formula	symmetry	case	theory	remark	result
AuAg	-	(11-20) film, about 9 Å thick ({110} on the underlying cubic axes), with Cd for the outermost Ag	DFT (PBEsol)	-	density of states within about 0.2 eV of the Fermi energy 0.329 states/eV per atom
Ta2NbSi6	-	thin film exposing the (001) face, about 13 Å thick ({0001} on the underlying hexagonal axes)	WC	-	density of states within about 0.2 eV of the Fermi energy 0.653 states/eV per atom
W5Re2	C2/m, #12	-	DFT (PBEsol)	-	density of states within about 0.2 eV of the Fermi energy 0.735 states/eV per atom
ScTaMnCo(110) surface	P4mm, #99	6.5 Å film	DFT (PBE)	doubtful	density of states within about 0.2 eV of the Fermi energy 1.425 states/eV per atom
CoNiSi4(11-20) surface	R-3m, #166	5.7 Å film	vdW-DF-C09	-	density of states within about 0.2 eV of the Fermi energy 0.572 states/eV per atom
TlIn(11-20) surface	R-3m, #166	5.2 Å film	r2SCAN meta-GGA	-	density of states within about 0.2 eV of the Fermi energy 0.554 states/eV per atom
PtNiGeSi	P21/m	-	DFT (PBE)	-	density of states within about 0.2 eV of the Fermi energy 0.344 states/eV per atom
Ni3Fe	-	thin film exposing the (111) face, about 10 Å thick, with Pt for the outermost Ni	DFT (PBEsol)	-	density of states within about 0.2 eV of the Fermi energy 0.764 states/eV per atom; max. atomic spin moment m_s 3.009 Bohr magnetons
B2 MgAu	Pm-3m	(110) surface, 11.5 Å film	PBE+D3	-	density of states within about 0.2 eV of the Fermi energy 0.332 states/eV per atom
FeB-type zirconium monosilicide	-	-	DFT (PBE)	-	density of states within about 0.2 eV of the Fermi energy 0.270 states/eV per atom
D022 Ni3Nb	-	-	DFT (PBEsol)	-	density of states within about 0.2 eV of the Fermi energy 0.439 states/eV per atom; average band velocity magnitude at E_F 3.898 10⁵ m/s
FeCoNi	Imm2	(100) surface, 3.7 Å film	RPBE	-	density of states within about 0.2 eV of the Fermi energy 1.313 states/eV per atom; spin polarization near the Fermi level -72.17 %; max. atomic spin moment m_s 3.036 Bohr magnetons
rhombohedral elemental bismuth(0001) surface	-	15.5 Å film	DFT (PBEsol)	-	density of states within about 0.2 eV of the Fermi energy 0.142 states/eV per atom
Pd (palladium)	-	(110) face, 5.5 Å film	r2SCAN meta-GGA	-	density of states within about 0.2 eV of the Fermi energy 2.072 states/eV per atom
Ti2W3	C2/m	(100) surface, 19.3 Å film	rev-vdW-DF2	-	density of states within about 0.2 eV of the Fermi energy 1.124 states/eV per atom
SiC	P63/mmc	(10-10) surface, 12.4 Å film	LDA (VWN)	-	density of states within about 0.2 eV of the Fermi energy 0.355 states/eV per atom
TiRhCoAl(110) surface	P4mm, #99	4.2 Å film	DFT (PBE)	-	density of states within about 0.2 eV of the Fermi energy 0.765 states/eV per atom
Mo	Im-3m	(111) surface, 5.4 Å film	DFT (PBEsol)	-	density of states within about 0.2 eV of the Fermi energy 1.263 states/eV per atom
MoReS4	Cm, #8	freestanding sheet, 1 layer	PBE+D3(BJ)	-	density of states within about 0.2 eV of the Fermi energy 0.511 states/eV per atom
rocksalt indium(II) selenide(110) surface	-	4.2 Å film	DFT-LDA	-	density of states within about 0.2 eV of the Fermi energy 0.544 states/eV per atom
L10 AuCu	-	-	WC	-	density of states within about 0.2 eV of the Fermi energy 0.310 states/eV per atom; average band velocity magnitude at E_F 10.83 10⁵ m/s
Ta3Mo2(010) surface	Fmmm, #69	4.6 Å film	BLYP	-	density of states within about 0.2 eV of the Fermi energy 1.312 states/eV per atom
BaTl2	P63/mmc	-	DFT (PBEsol)	doubtful	density of states within about 0.2 eV of the Fermi energy 0.182 states/eV per atom
Co2PtNiAl4(110) surface	P4/mmm, #123	6.0 Å film	DFT (PBEsol)	-	density of states within about 0.2 eV of the Fermi energy 0.737 states/eV per atom